Crystal & Symmetry & System & Method & Remark & Result \\
\hline
monoclinic HfO2 & P21/c & Be substituting for Hf (Be_{Hf}), net charge 0 e & r2SCAN meta-GGA & metastable, as the same atoms form a lower defect & Bader charge of O (one atom 1.7 Å from the defect's centre) -1.43 e; Bader charge of O (mean over 2 atoms 1.8 Å from the defect's centre) -1.47 e; Bader charge of O (one atom 2.3 Å from the defect's centre) -0.69 e; Bader charge of O (one atom 2.4 Å from the defect's centre) -0.74 e; Bader charge of O (mean over 2 atoms 2.7 Å from the defect's centre) -1.30 e; Bader charge of Hf (one atom 3.1 Å from the defect's centre) 2.64 e \\
bixbyite In2O3 & Ia-3 & Zn on In's site next to interstitial F, charge -1, spin 1/2, on the In site with 6 O at a mean 2.18 Å, about C1 symmetry, nucleus: In with 6 O at 2.13 to 2.27 Å, 2.27 Å from the atom with the most spin & HSE06 hybrid DFT & the isotropic part lacks core polarization & isotropic ¹¹⁵In hyperfine coupling a -70.9 MHz; axial ¹¹⁵In hyperfine coupling b (A∥ = a + 2b) -2.39 MHz \\
gas-phase reaction Al(CH3)3 + HOSiH2OSiH2OH → Al(OSiH2OSiH2OH)(CH3)2 + CH4 & - & path: direct proton transfer from the second OH; second reactant: a molecular model of a pair of neighbouring silanols; surface modeled: silica & transition-state theory with Eckart tunneling on r²SCAN-D4//ωB97X-D3(BJ) & not checked against measurements; overstated, as the saddle lies below the reactants & log10 of the rate constant in cm³ molecule⁻¹ s⁻¹ (100 °C, high-pressure limit) -9.8; log10 of the rate constant in cm³ molecule⁻¹ s⁻¹ (200 °C, high-pressure limit) -10.9; log10 of the rate constant in cm³ molecule⁻¹ s⁻¹ (300 °C, high-pressure limit) -11.6; log10 of the rate constant in cm³ molecule⁻¹ s⁻¹ (400 °C, high-pressure limit) -12.2 \\
the gas-phase ion-pair formation e⁻ + SeMe(NEt2) → Se(NEt2)⁺ + CH3⁻ + e⁻ & - & - & r²SCAN-D4//ωB97X-D3(BJ) & not checked against measurements & thermochemical threshold energy at 0 K 9.55 eV \\